Simulation summary

Li3SeH in #221, biaxially strained by +1% in the (111) plane / DFT (LDA) / strain energy per atom 0.771 meV atom⁻¹ / mean in-plane stress σ_∥ (positive = tensile) 1.124 GPa
quaternary Heusler MnFeCoGa in #216, biaxially strained by +1.5% in the (001) plane / MACE-MPA-0 (machine-learned potential) / strain energy per atom 2.757 meV atom⁻¹ / mean in-plane stress σ_∥ (positive = tensile) 2.498 GPa
PdIn in #221, biaxially strained by +1.5% in the (111) plane / DFT-PBEsol (remark: doubtful) / strain energy per atom 3.981 meV atom⁻¹
ordered Hg0.4Zn0.6Te in #119, biaxially strained by -1.5% in the (001) plane / DFT-r2SCAN / strain energy per atom 2.625 meV atom⁻¹ / mean in-plane stress σ_∥ (positive = tensile) -0.858 GPa
carbon in #166, [1-100]–[11-20] shear strain: +1.2% / GFN1-xTB (tight binding) (remark: doubtful: the cell may not be fully relaxed) / strain energy per atom 1.601 meV atom⁻¹ / shearing stress (τ) 4.942 GPa
Ti4Mo in #87, +1.5% [100] uniaxial strain, lateral dimensions fixed / PET-OMat-S (machine-learned potential) / strain energy per atom 1.775 meV atom⁻¹ / uniaxial stress (+ tensile, − compressive) 2.224 GPa
Ba3Sn2O7 in #65, (100) plane strained biaxially by -2.4%, remaining dimensions unchanged / DFT-PBEsol / strain energy per atom 10.35 meV atom⁻¹ / mean in-plane stress σ_∥ (positive = tensile) -4.528 GPa
Ca2CuGe2 in #12, +1% [100] uniaxial strain, lateral dimensions fixed / PET-OMat-S (machine-learned potential) / strain energy per atom 0.616 meV atom⁻¹ / uniaxial stress (+ tensile, − compressive) 0.905 GPa
Rb3NiO2 in P42/mnm, +2.25% uniaxial strain along [110] / SevenNet-0 (machine-learned potential) / strain energy per atom 1.494 meV atom⁻¹ / uniaxial stress (+ tensile, − compressive) 0.774 GPa
CH7P7O4 in #7, biaxially strained by +1% in the (100) plane / rVV10 / strain energy per atom 0.237 meV atom⁻¹ / mean in-plane stress σ_∥ (positive = tensile) 0.252 GPa
Mn5Co in #189, [0001]–[11-20] shear strain: +3% / MEAM (force field) / strain energy per atom 1.075 meV atom⁻¹ / shearing stress (τ) 0.949 GPa
SrAg2SnS3Se in #1, uniaxial strain ε = +1.5% along [010] / optPBE-vdW / strain energy per atom 0.374 meV atom⁻¹ / uniaxial stress (+ tensile, − compressive) 0.346 GPa
Rb2CoF4 in #139, uniaxial strain ε = +2% along [110] / DFT-r2SCAN (remark: doubtful) / strain energy per atom 1.352 meV atom⁻¹
rhombohedral LaCuO3, uniaxial strain ε = -1% along [0001] / SevenNet-l3i5 (machine-learned potential) / strain energy per atom 0.624 meV atom⁻¹ / uniaxial stress (+ tensile, − compressive) -1.688 GPa
AuIn in #62, uniaxial strain ε = +3.6% along [100] / DFT-r2SCAN (remark: doubtful) / strain energy per atom 2.669 meV atom⁻¹
ordered Sn0.5Ge0.5Se0.25Te0.75 in #8, [010]–[001] shear strain: +3% / DFT-PBEsol / strain energy per atom 2.694 meV atom⁻¹ / shearing stress (τ) 1.040 GPa
Ti5MoCo4 in #123, biaxially strained by +2.25% in the (001) plane / SevenNet-0 (machine-learned potential) / strain energy per atom 5.272 meV atom⁻¹ / mean in-plane stress σ_∥ (positive = tensile) 2.700 GPa
Ba2HfBiO6 in #2, biaxially strained by -2.4% in the (010) plane / MACE-MPA-0 (machine-learned potential) (remark: doubtful) / strain energy per atom 13.06 meV atom⁻¹ / mean in-plane stress σ_∥ (positive = tensile) -5.581 GPa
vanadium tetraphosphide in #15, (100) plane strained biaxially by +1.5%, remaining dimensions unchanged / PET-MAD-S 1.6 (machine-learned potential) / strain energy per atom 5.192 meV atom⁻¹ / mean in-plane stress σ_∥ (positive = tensile) 3.456 GPa
BaSrLaTaO6 in #8, uniaxial strain ε = +1.5% along [001] / MACE-MPA-0 (machine-learned potential) / strain energy per atom 1.707 meV atom⁻¹ / uniaxial stress (+ tensile, − compressive) 2.279 GPa
PbCd3SeTe3 in #25, (001) plane strained biaxially by +1%, remaining dimensions unchanged / DFT-PBEsol / strain energy per atom 1.408 meV atom⁻¹ / mean in-plane stress σ_∥ (positive = tensile) 0.763 GPa
Sr2PbB3P3O15 in C2, +1% uniaxial strain along [100] / DFT-PBEsol / strain energy per atom 0.397 meV atom⁻¹ / uniaxial stress (+ tensile, − compressive) 1.348 GPa
Ba2In5Al3 in P-4m2, +1.5% biaxial strain in the (001) plane, other dimensions held / DFT-PBEsol / strain energy per atom 3.530 meV atom⁻¹ / mean in-plane stress σ_∥ (positive = tensile) 1.417 GPa
In3AuAl3Ge2 in P-62m, +2.4% biaxial strain in the (10-10) plane / MACE-MPA-0 (machine-learned potential) / strain energy per atom 3.625 meV atom⁻¹ / mean in-plane stress σ_∥ (positive = tensile) 1.163 GPa